First-principles data

Crystal & Symmetry & System & Method & Remark & Result \\
\hline
shorted capacitor of polar (Pca21) Hf0.5Zr0.5O2 (001) on Ti-ended TiN(111) and under Ir(111) & - & 8 cation planes thick, ordered alloy, rock-salt TiN and fcc Ir strained to fit the film, abrupt single-domain model, polarization counted from cubic fluorite, polarized away from the top interface & LDA on r2SCAN+rVV10 geometries & not checked against measurements; the top electrode is strained by up to 6.9%; the film became distorted at an interface & internal electric field along the film normal (positive along the polarization) -8.0 MV/cm \\
LaAlO$_{3}$ in the amorphous state & - & reaction Al-O + H2 → Al-H + H-O of one molecule with one Al-O bond, at one 1.76 Å bond picked for a low transition state, with the attacked Al bonded to 4 O, and the leaving O to 1 Al and 3 La at angles of 84°, 123° and 131° to the bond & r2SCAN on r2SCAN+rVV10 geometries & barely checked against measurements; a learned potential made the glass; other bonds change too; probably about 0.2 eV too low, to judge by coupled cluster on molecules; the search is unsure in glasses with a metal; the attacked bond doesn't fully break; a higher saddle may lie on the way & energy of the activated complex relative to the free gas and the bare glass 1.13 eV \\
the reaction Ti(N(CH3)2)2Cl2* → Ti(N(CH3)2)2Cl* + Cl* on Al-terminated γ-TiAl(110) precovered with 6.6 H per nm² & - & 1.37 nm² cell & r2SCAN+rVV10//rev-vdW-DF2 & the same calculation in rev-vdW-DF2 missed its lab check on clean surfaces' barriers; the energy of spin polarization is rev-vdW-DF2's; counts from the reactant's rearranged layer; the slab's lower magnetic state isn't used & transition-state level on the energy profile, with the gas-phase reactant as zero -2.19 eV; change in transition-state energy from the clean surface, with both energies relative to the gas -0.32 eV \\
single Co atom adsorbed on the Cu(100) surface at 1/4 ML Cl coverage & - & - & r2SCAN+rVV10 & the added element's arrangement is assumed & shortest interatomic distance to Cl at the top of the lowest hopping barrier 2.20 Å; perpendicular height at the transition state for the most favourable hop, referenced to the clean surface's highest atom 0.25 Å; q$_{Bader}$(TS), lowest-barrier hop 0.71 e; magnitude of the Hirshfeld atomic spin population N↑ − N↓ of the adatom at the easiest hop's saddle point 1.97 μ_B \\
amorphous In-Ga-Zn oxide (In:Ga:Zn = 2:1:2) & - & Zn atom (bonded to 4 O and 1 H; to 5 O without the defect; 1.67 Å from the defect) at an O vacancy holding one H (charge -1; as H on metal; the missing O was bonded to 1 Ga and 3 Zn; nearest metals Zn at 1.7 Å, Ga at 2.1 Å, Zn at 2.5 Å, Zn at 2.8 Å and In at 2.8 Å) & r²SCAN & not checked against measurements; a learned potential made the glass; it may ionize in a larger cell; metals trap two of the electrons, and in HSE06 such forms are almost never as stable as charge +1; without the cell's charged background, about 0.2 eV higher per unit of positive charge; with the core hole its sign may differ & initial-state zinc 1s core-electron binding energy minus its mean value in the film without defects 0.47 eV; change in the atom's initial-state Zn 1s binding energy on introducing the defect 0.70 eV \\
4H-SiC & P63mc & Cl on C's site next to Mg on Si's site, 4H polytype, charge 0, spin 1/2, on the hexagonal site of C and the quasi-cubic site of Si, about C1 symmetry, nucleus: Cl with 3 Si at 2.21 to 2.47 Å and 1 Mg at 2.32 Å, part of the defect, 2.47 Å from the atom with the most spin & DD-PBE0 on HSE06 geometries & the sign means little, as η is near 1 & ³⁵Cl quadrupole coupling constant 18.4 MHz \\
Si (elemental silicon) & - & Y on a lattice site, in the growth that favours it most, with chemical potentials relative to the elements of -1.94 eV for Y and 0 eV for Si & r2SCAN with HSE06 band edges & not converged with the cell's size; not checked against measurements & charge-state +2 formation energy (E$_{F}$ at the VB maximum) 4.20 eV \\
baddeleyite-type hafnium(IV) oxide & - & Li-Sc pair ($\mathrm{Li_{i}}$–$\mathrm{Sc_{Hf}}$), in its lowest form at each charge & HSE06 & not checked against measurements & lowest eigenvalue of the elastic dipole tensor in charge state 0 (positive for lattice expansion) -2.6 eV; intermediate eigenvalue of the elastic dipole tensor in charge state 0 (positive for lattice expansion) 0.3 eV; largest principal value of the elastic dipole tensor in charge state 0 (positive for lattice expansion) 7.2 eV \\
clean Si(001)-2×1 covered by a two-atomic-layer Ge overlayer & - & neutral Te atom on Si's site, 2.36 nm² cell & HSE06-D3(BJ)//r2SCAN+rVV10 & r2SCAN+rVV10 missed its lab check; its electronic state is in doubt; may include the trapping of the dopant's carrier & segregation energy from the ninth to the third atomic layer (between the dimer rows), negative if favourable -1.01 eV; E$_{seg}$(9→4), inter-row site, negative = favourable -0.74 eV; E$_{seg}$(9→6), negative = favourable -0.19 eV \\
the reaction MoO2Br2* → MoOBr2* + O* on Mo(321) precovered with 10.8 H per nm² & - & 1.11 nm² cell & RPBE//rev-vdW-DF2 & it may split as it lands; a ligand has nearly left the adsorbed molecule; further bonds break past the saddle & E$_{a}$ from the adsorbed reactant 0.49 eV \\
non-crystalline In–Ga–Zn oxide with [In]:[Ga]:[Zn] = 3:1:1 & - & O atom (bonded to 3 In and 1 Zn; 2.98 Å from the defect) at an O vacancy holding one H (charge +1; as H on metal; the missing O was bonded to 1 In and 2 Ga; nearest metals Ga at 1.9 Å, Ga at 2.2 Å, In at 2.8 Å, In at 3.4 Å and In at 3.5 Å) & HSE06 on r2SCAN geometries & such values missed their lab check; a learned potential made the glass & ¹⁷O NMR quadrupolar coupling parameter C_Q 4.03 MHz \\
CuAl$_{2}$ (copper dialuminide) & I4/mcm, No. 140 & randomly distributed substitutional Rh on Cu sites, 2.9 per 100 lattice sites, or 9% of the Cu sites, atoms at rest, averaged over directions & PBEsol + Kubo-Greenwood & - & residual (zero-temperature) resistivity 8.5 μΩ cm; concentration-normalised residual resistivity of the defects 3.0 μΩ cm per % of sites \\
In$_{2}$O$_{3}$ in the amorphous state & - & O atom (bonded to 3 In; 3.61 Å from the defect) at an O vacancy with one H 2.5 Å away (charge -1; as H on metal; the missing O was bonded to 3 In; the metals nearest to the vacant site are In at 1.7 Å, In at 2.0 Å, In at 2.5 Å, In at 3.3 Å and In at 4.0 Å) & HSE06 on r2SCAN geometries & such values missed their lab check; a learned potential made the glass; it may ionize in a larger cell; metals trap two of the electrons, and in HSE06 such forms are almost never as stable as charge +1 & ¹⁷O NMR quadrupolar coupling parameter C_Q 3.73 MHz \\
[WO(C$_{6}$H$_{4}$O$_{2}$)(C$_{6}$H$_{5}$O$_{2}$)$_{2}$] (solvent: water) & - & distorted octahedral, singlet, ligand bound by 4 phenolic O and 1 phenolic OH, protonated at coordinated phenolic O and phenolic O; ligand, in any protonation state: catecholate & B3LYP-D4/C-PCM with no outer waters & - & maximum harmonic vibrational wavenumber 3752 cm-1 \\
α-cristobalite SiO$_{2}$(101) surface with 4.9 single silanol groups per nm² & - & band of the rock of CH3 bonded to C (the higher in wavenumber of 2 such; 2 modes per cell) at the reacting site after the step O-H* + Hf(MeCp)2Me(OMe) → O-Hf(MeCp)2Me* + MeOH, 1.6 nm² cell & PBEsol & not checked against measurements; the product may have lower forms & integrated IR absorption intensity per cell, polarised along the surface normal 52 km/mol \\
Mn adatom at a close-packed Ir(100) step & - & - & r2SCAN+rVV10 & this method missed its lab check on metal adatoms & E$_{ad}$ at the lower side of the step edge (isolated-atom reference, negative = stable) -5.139 eV \\
aqueous conversion of [Ti(C7H4O3)(OH)4]²⁻ (octahedral, singlet, ligand bound by 1 carboxyl O and 1 phenolic O) to [TiO(C7H4O3)(OH)2]²⁻ (square pyramidal, singlet, ligand bound by 1 carboxyl O and 1 phenolic O) & - & balanced by liquid water; ligand, in any protonation state: salicylate & r2SCAN-D4/SMD//B3LYP-D4 with no outer waters & not checked against measurements & ΔG⦵ at 25 °C -12.3 kJ mol⁻¹ \\
surface-hydroxylated m-ZrO$_{2}$($\bar{1}$11) (4.5 OH_br/nm²) & - & surface Zr atom (bonded to 6 O, and to N of the adsorbate; 1.3 Å below the adsorbate-free surface's top heavy atom) beside intact adsorbed BuNH2, coverage 0.75 per nm² & HSE06 ΔSCF on r2SCAN+rVV10 geometries & its lab check passed, but had no case like this; a bond of the surface opens; less sure for a transition metal in a compound & ΔBE(Zr 3d5/2) vs. the substrate peak 0.22 eV \\
adsorbate-free Co (0001) facet & - & surface Co atom (bonded to 9 Co, and to Cl of the adsorbate; 0.1 Å above the adsorbate-free surface's top heavy atom; one of 10 alike) beside reacted GeCl4 (split into Ge (on Co) and 4 × Cl (on Co)), coverage 1.19 per nm² & r2SCAN ΔSCF on r2SCAN+rVV10 geometries & its lab check passed, but had no case like this; its calibration, in a metal, may not carry over; other products may be lower; about the mean of a spin-split line & Co 2p3/2 binding energy (referenced to the Fermi level, calibrated to one measured line) 778.29 eV \\
ScAl & Pm$\bar{3}$m, No. 221 & Be substituting for Al, rich limits set by the pure elements or spontaneous vacancies, ignoring other compounds & PBEsol on r2SCAN geometries & not checked against measurements & solution energy of Be under Sc-rich conditions, relative to bulk Be -0.16 eV; solution energy of Be under Al-rich conditions, relative to bulk Be 0.78 eV \\
non-crystalline In–Ga–Zn oxide with [In]:[Ga]:[Zn] = 5:1:6 & - & Zn atom (neighbours O at 1.86, 1.88 and 1.94 Å; nearest metal In at 2.97 Å; 4.1 Å from the defect) at an O vacancy holding one H (charge 0; as H on metal; the missing O was bonded to 1 In, 1 Ga and 1 Zn; nearest metals Ga at 2.0 Å, In at 2.1 Å, Zn at 2.5 Å, Zn at 3.3 Å and Zn at 3.7 Å) & HSE06 on r2SCAN geometries & not checked against measurements; a learned potential made the glass; it may ionize in a larger cell; the isotropic part lacks core polarization; this form is never the stable one in HSE06 & ⁶⁷Zn Fermi contact coupling constant 16.8 MHz; ⁶⁷Zn hyperfine tensor eigenvalue closest to zero 11.1 MHz; ⁶⁷Zn hyperfine principal value (intermediate in magnitude) 12.7 MHz; largest-magnitude principal value of the ⁶⁷Zn hyperfine tensor 26.5 MHz \\
CuAu-I ordered InGaAs2 & P-4m2 & Cu on Ga's site, net spin 1 μB at charge -1 and 0 μB at charge -2 & HISS & this method missed its lab check & (-/2-) double acceptor level above the valence band 0.53 eV; (-/2-) double acceptor level below the conduction band 0.42 eV \\
beta-gallium sesquioxide & C2/m, No. 12 & vacancy-S pair ($\mathrm{Vac_{Ga}}$–$\mathrm{S_{O}}$), charge 0, spin 1/2, on the Ga site with 4 O at a mean 1.84 Å and the O site with 3 Ga at a mean 1.87 Å, about C1 symmetry, nucleus: Ga with 6 O at 1.95 to 2.13 Å, 3.43 Å from the atom with the most spin & HSE06 & a lower, rearranged state exists; the isotropic part lacks core polarization & isotropic hyperfine parameter a(⁶⁹Ga) -27.5 MHz; dipolar hyperfine coupling T(⁶⁹Ga) (A∥ = A$_{iso}$ + 2T) 0.20 MHz \\
Co substituting for Si at the (113) twin boundary in C54 TiSi$_{2}$ & - & 2.79 solute atoms per nm², with a the shortest axis and c the longest & PBEsol + Landauer transport & the same calculation in r2SCAN missed its lab check on pure metals' clean boundaries; the solute changed the boundary's structure; may not be converged & segregation-induced change in GB specific resistance -0.010 fΩ m²; AR 1.65 fΩ m²; 1 − T̄ (T̄ = mean electron transmission probability) 49.7 %; Landauer G/A 0.3020 ×10¹⁵ S/m² \\